MnS (space group P4$_2$/mnm) by mTASK → max. atomic spin moment m$_s$ 4.381 Bohr magnetons; vs expt.: MnS (α, Fm-3m): ordered moment 5 μB (for Mn, 4.2 K)
Ca$_2$HfO$_6$Ti (space group P4/mbm) by DFT (PBEsol) (remark: doubtful) → conduction-band effective mass 0.72 m_0
Cd$_2$CuO$_4$Sn (space group Imm2) by DFT-LDA (remark: doubtful: it relaxed to a cell whose proportions differ from the given one's by over 8%) → density of states N(E) averaged over approximately E$_F$ ± 0.2 eV 0.383 states/eV per atom
BiKZn (space group P4/nmm) by DFT-LDA → formation energy per atom -0.25 eV atom⁻¹
rutile O$_2$Ta (space group P4$_2$/mnm), biaxially strained by -1.2% in the (110) plane by r2SCAN meta-GGA → lattice strain Δd/d$_0$ of the (110) planes 0.430 %
Nb8Sn3AuC4 (space group Imm2), at 1.5 GPa by SG4 → calculated band gap 0.00 eV
Cs$_3$RbSe$_2$ (space group P$\bar{4}$m2) by SevenNet-0+D3(BJ) (machine-learned potential) → average volume per atom 47.8 Å3/atom
TaMnPd2 (space group I4/mmm) by BEEF-vdW (remark: not the ground state) → average volume per atom 15.4 Å3/atom
CoGaPtU$_2$ (space group Pmc2$_1$) by DFT-LDA → magnetization M 0.00 μ_B/atom
Mo$_2$S$_5$Te$_3$W$_2$ (space group P3m1) by r²SCAN+rVV10 → lattice parameter along the a axis 3.300 Å, c-axis length 26.13 Å, crystallographic density D$_x$ 7.432 g/cm³, average nearest-neighbour interatomic distance 2.493 Å
AuGeRh$_2$ (space group Fm$\bar{3}$m), cell parameters taken from Rh$_2$CuGe by PBEsol+SOC → density of states N(E) averaged over approximately E$_F$ ± 0.2 eV 0.484 states/eV per atom, average electron speed at the Fermi level 4.119 10⁵ m/s, modulus of rigidity (Hill average) 41.78 GPa, Hill-averaged Young's modulus 121.0 GPa, elastic stiffness c11 436.0 GPa, elastic stiffness c12 368.8 GPa
La4PdPt3Si4 (space group P1), P1 order by r2SCAN meta-GGA → density of states N(E) averaged over approximately E$_F$ ± 0.4 eV 0.602 states/eV per atom, E − E(C2 ordering) 0.299 meV atom⁻¹
Cl$_2$OS (space group P2$_1$/c), P = 1 GPa by HSE06+D3 → calculated minimum direct energy gap 5.067 eV
SrPb2Te3 (space group Immm), on the lattice of SrSn2Te3 by HSE06 hybrid DFT → calculated band gap 1.64 eV
β-SnSe (space group Cmcm), -1.5% biaxial strain in the (001) plane by r²SCAN+rVV10 → lattice parameter along the a axis 4.183 Å, lattice constant b 11.62 Å, c-axis length 4.267 Å, crystallographic density D$_x$ 6.332 g/cm³, average nearest-neighbour interatomic distance 2.698 Å, minimum first-shell coordination distance d$_{min}$ of Se 2.698 Å; vs expt.: unstrained SnSe (Pnma): density 6.18 g/cm³ (theoretical (fully dense) density)
Br$_6$C$_3$ (space group P$\bar{1}$) by HSE06+D3(BJ) → calculated band gap 3.39 eV
Sc4In3N7 (space group I4/mmm), -1% biaxial strain in the (001) plane by DFT (PBEsol) → conduction-band effective mass 0.27 m_0
Zr2FeN (space group P63/mmc) by DFT-LDA → magnetization M 0.13 μ_B/atom
C$_7$H$_4$BrNSe (space group P2$_1$) by HSE06+D3 → calculated band gap 3.15 eV
AsFO (space group Pnma) by vdW-DF3-opt2 → average volume per atom 14.5 Å3/atom
CdI$_2$, 2D form by DFT-LDA → ionization energy 6.35 eV
C$_2$LaMn (space group P4$_1$) by PET-OMat-S (machine-learned potential) (remark: without LO-TO splitting) → highest Γ-point phonon frequency 1124 cm-1
BaFeO$_8$S$_2$ (space group P$\bar{3}$m1), +0.75% axial strain in the [0001] direction by r²SCAN0 → max. atomic spin moment m$_s$ 3.679 Bohr magnetons
Ir$_2$Nb$_3$Ti$_3$ (space group Pmm2) by DFT (PBEsol) → formation energy per atom -0.54 eV atom⁻¹
Au$_3$SbY$_4$ (space group I4/mmm) by r2SCAN meta-GGA → minimum optical phonon frequency ω$_{min}$ at the Γ point (imaginary modes negative) 17.30 cm-1
TeZn (space group P6$_4$22), -3% equibiaxial strain in (10$\bar{1}$0), other strain components zero by HSE06 hybrid DFT → calculated band gap 1.45 eV; vs expt.: unstrained TeZn (sphalerite, F-43m): band gap 2.2 eV
Co$_2$Si$_6$Ti (space group P$\bar{3}$m1), biaxially strained by -1% in the (11$\bar{2}$0) plane by r2SCAN meta-GGA → density of states N(E) averaged over approximately E$_F$ ± 0.2 eV 0.334 states/eV per atom, elastic strain energy 2.542 meV atom⁻¹, mean in-plane stress σ$_∥$ (positive = tensile) -2.978 GPa
Al$_2$GaInO$_6$ (space group Cm) by DFT (PBEsol) (remark: doubtful) → hole effective mass m$_h$* harmonically averaged over directions 0.943 m_0
CaFe$_4$LaSi$_4$ (space group P4/mmm) by vdW-DF2 (remark: doubtful: it includes the strain energy of another functional's geometry) → formation energy per atom -0.28 eV atom⁻¹
CuHg$_7$ (space group I4/mmm) by DFT (PBEsol) (remark: without LO-TO splitting) → highest Γ-point phonon frequency 99 cm-1
C2N2S (space group Pbca), +3% biaxial strain in the (100) plane by HSE06+D3(BJ) → calculated band gap 5.05 eV
Ca$_2$CuO$_4$Sr (space group Cmmm) by DFT-LDA → density of states N(E) averaged over approximately E$_F$ ± 0.2 eV 0.082 states/eV per atom